formula; space group; functional; remark; result
rhombohedral Hf2V3Cu; R-3m, No. 166; r2SCAN; -; "mass density 10.06 g/cm³; nearest-neighbor distance averaged over all atoms 2.670 Å; unit-cell edge length a 5.017 Å; cell length c 13.02 Å; mean Cu-site bond distance (CN = 12) 2.777 Å"
orthorhombic Ta3MoSiP3; Amm2, No. 38; r2SCAN; -; "mass density 10.08 g/cm³; nearest-neighbor distance averaged over all atoms 2.509 Å; unit-cell edge length a 3.320 Å; unit-cell parameter b 6.593 Å; cell length c 11.43 Å; mean Si-site bond distance (CN = 6) 2.547 Å"
tetragonal PtSn2; I4/mcm, No. 140; r2SCAN; -; "mass density 11.34 g/cm³; nearest-neighbor distance averaged over all atoms 2.880 Å; unit-cell edge length a 6.619 Å; cell length c 5.784 Å; mean Pt-site bond distance (CN = 10) 2.882 Å"
triclinic Zn4SeS3Br4; P1, No. 1; r2SCAN; -; "mass density 4.139 g/cm³; nearest-neighbor distance averaged over all atoms 2.321 Å; unit-cell edge length a 6.246 Å; unit-cell parameter b 6.627 Å; cell length c 7.681 Å; mean Br-site bond distance (CN = 2) 2.477 Å"
tetragonal CuAgIn2S4; I-4, No. 82; HSE06; -; "mass density 4.755 g/cm³; nearest-neighbor distance averaged over all atoms 2.413 Å; unit-cell edge length a 5.708 Å; cell length c 11.35 Å; average distance from Cu to its 4 nearest neighbors 2.357 Å; average distance from Ag to its 4 nearest neighbors 2.558 Å"
trigonal Ta2Ti2CN; P3m1, No. 156; r2SCAN; -; "mass density 10.17 g/cm³; nearest-neighbor distance averaged over all atoms 2.138 Å; unit-cell edge length a 3.059 Å; cell length c 9.740 Å; mean Ti-site bond distance (CN = 3) 2.122 Å"
tetragonal Mn2OSe; I-42d, No. 122; r2SCAN; not the ground state; "mass density 4.578 g/cm³; nearest-neighbor distance averaged over all atoms 2.196 Å; unit-cell edge length a 5.361 Å; cell length c 10.34 Å; mean Mn-site bond distance (CN = 2) 2.071 Å"
LaRuBiO6; P312; r2SCAN; -; "mass density 6.848 g/cm³; nearest-neighbor distance averaged over all atoms 2.036 Å; unit-cell edge length a 5.481 Å; cell length c 5.079 Å; mean Ru-site bond distance (CN = 6) 1.954 Å"
tetragonal Na2CdCl2Br2; I4/mmm, No. 139; r2SCAN; -; "mass density 3.190 g/cm³; nearest-neighbor distance averaged over all atoms 2.693 Å; unit-cell edge length a 5.178 Å; cell length c 15.11 Å; mean Na-site bond distance (CN = 9) 3.429 Å"
tetragonal V2Se; P4/nmm, No. 129; r2SCAN+D3(BJ); -; "mass density 6.472 g/cm³; nearest-neighbor distance averaged over all atoms 2.533 Å; unit-cell edge length a 3.128 Å; cell length c 9.485 Å; average first-shell bond length around the V site 2.771 Å"
rhombohedral RbMg4Sb3; R-3m, No. 166; r2SCAN; -; "mass density 3.609 g/cm³; nearest-neighbor distance averaged over all atoms 2.916 Å; unit-cell edge length a 4.739 Å; cell length c 38.88 Å; mean Rb-site bond distance (CN = 6) 3.748 Å"
PtIn; P63/mmc; r2SCAN; -; "mass density 12.65 g/cm³; nearest-neighbor distance averaged over all atoms 2.750 Å; unit-cell edge length a 4.108 Å; cell length c 5.570 Å; mean In-site bond distance (CN = 6) 2.750 Å"
rhombohedral RbAgBr2; R-3m, No. 166; r2SCAN; -; "mass density 4.687 g/cm³; nearest-neighbor distance averaged over all atoms 3.060 Å; unit-cell edge length a 4.439 Å; cell length c 21.99 Å; mean Ag-site bond distance (CN = 6) 2.955 Å"
tetragonal BaGa3In; I4mm, No. 107; r2SCAN; -; "mass density 6.248 g/cm³; nearest-neighbor distance averaged over all atoms 2.863 Å; unit-cell edge length a 4.723 Å; cell length c 10.99 Å; mean In-site bond distance (CN = 5) 2.786 Å"
trigonal LaMnBiO6; P312, No. 149; HSE06; not the ground state; "mass density 6.700 g/cm³; nearest-neighbor distance averaged over all atoms 1.982 Å; unit-cell edge length a 5.238 Å; cell length c 5.203 Å; mean Bi-site bond distance (CN = 6) 2.080 Å"
monoclinic Sc2PdPtZn; Cm, No. 8; r2SCAN; -; "mass density 8.438 g/cm³; nearest-neighbor distance averaged over all atoms 2.620 Å; average distance from Pd to its 10 nearest neighbors 2.784 Å; average distance from Pt to its 10 nearest neighbors 2.782 Å"